We ran PBE on TlInClBr (P4mm) (remark: doubtful: it includes the strain energy of another functional's geometry) and found that its formation energy is -0.89 eV per atom. When zinc silicon diarsenide (P3m1) is calculated with PET-OMAD-S (machine-learned potential), the formation energy is -0.07 eV per atom. Experiment gives ZnSiAs2 (I-42d) a formation enthalpy of -0.241 eV/atom. When ZrHfSiN (R3m) is calculated with PET-MAD-S 1.6 (machine-learned potential), the formation energy is -1.18 eV per atom. When Ag₂CeAs₂ (P3̄m1) is calculated with PBE, the formation energy is -0.60 eV per atom. When HfZrTiN₃ (Imm2) is calculated with SevenNet-0 (machine-learned potential), the formation energy is -1.76 eV per atom. We ran PBE+U on Mn3Ni2VO8 (C2/m) and found that its formation energy is -1.91 eV per atom. When YBi₂ (Cmce) is calculated with LAK (remark: doubtful: it includes the strain energy of another functional's geometry), the formation energy is -0.39 eV per atom. When Ga₂SeTe₂ (R3m) is calculated with LDA (remark: doubtful: it includes the strain energy of another functional's geometry), the formation energy is -0.22 eV per atom. We ran PBEsol+D3 on ordered LaGa₀.₅Al₀.₅O₃ (P4/mmm) (remark: doubtful: it includes the strain energy of another functional's geometry) and found that its formation energy is -3.20 eV per atom. When cadmium(II) chloride (R3̄m) is calculated with PBE+D3 (remark: doubtful: it includes the strain energy of another functional's geometry), the formation energy is -1.18 eV per atom. In experiments on CdCl2 (R-3m), the formation enthalpy is -389 kJ/mol, or -1.34 eV/atom (C19, 298 K). We ran MACE-MPA-0 (machine-learned potential) on YTiSO₆ (P312) and found that its formation energy is -2.34 eV per atom. When ordered Hg₀.₅Zn₀.₅Se (P6₃mc) is calculated with MACE-MPA-0+D3(BJ) (machine-learned potential), the formation energy is -0.41 eV per atom. We ran PBE+U on EuZnF₄ (Cmcm) and found that its formation energy is -3.32 eV per atom. When Ru9Rh (P-6m2) is calculated with PBEsol, the formation energy is 0.00 eV per atom. When AgAl₃ (Cmmm) is calculated with PET-OMat-S (machine-learned potential), the formation energy is 0.00 eV per atom. We ran PBE on Cr2F5 (C2/c) and found that its formation energy is -2.46 eV per atom. We ran AM05 on HfZr2NbS8 (Pmm2) (remark: doubtful: it includes the strain energy of another functional's geometry) and found that its formation energy is -1.10 eV per atom. We ran LDA on ordered Mg₀.₅Zn₀.₅O (P3m1) (remark: doubtful: it includes the strain energy of another functional's geometry) and found that its formation energy is -2.36 eV per atom. We ran PET-OMat-S (machine-learned potential) on FePdGeSi (P21) and found that its formation energy is -0.28 eV per atom. When CsRbSnCl₆ (F4̄3m) is calculated with PBE, the formation energy is -1.53 eV per atom. When ordered SrZr₀.₅Ti₀.₅O₃ (P4/mmm) is calculated with WC (remark: doubtful: it includes the strain energy of another functional's geometry), the formation energy is -3.43 eV per atom. We ran PBE on ordered Sc₀.₆In₀.₄N (R3̄m) and found that its formation energy is -0.97 eV per atom. When MgMnO2 (P3m1) is calculated with PBEsol (remark: doubtful), the formation energy is -1.92 eV per atom. When Cu₂AlSe₂ (I4/mmm) is calculated with PW91, the formation energy is -0.06 eV per atom. We ran rev-vdW-DF2 on ordered SnS₀.₂₅Se₀.₂₅Te₀.₅ (Pm) and found that its formation energy is -0.40 eV per atom. We ran PET-OMAD-S (machine-learned potential) on ordered SnS₁.₂₅Se₀.₇₅ (Cm) and found that its formation energy is -0.40 eV per atom. We ran PBEsol on monoclinic yttrium(III) oxide and found that its formation energy is -3.67 eV per atom. Experiment gives Y2O3 (Ia-3) a formation enthalpy of -1906.7 kJ/mol. When ordered NbS₁.₅Te₀.₅ (P3m1) is calculated with PET-MAD-S 1.6 (machine-learned potential) (remark: doubtful: it includes the strain energy of another functional's geometry), the formation energy is -1.05 eV per atom. When ScTaSb₂Cl₂ (P2/m) is calculated with PBE+D3(BJ), the formation energy is -0.68 eV per atom. We ran PBEsol on Ta3Nb3C2As4 (P-3m1) and found that its formation energy is -0.33 eV per atom. We ran r²SCAN on FeAsI (Pmn21) and found that its formation energy is 0.12 eV per atom. When Li₄PbSe₂I₂ (P4/mmm) is calculated with PBE+SOC (remark: doubtful: it includes the strain energy of another functional's geometry), the formation energy is -1.00 eV per atom.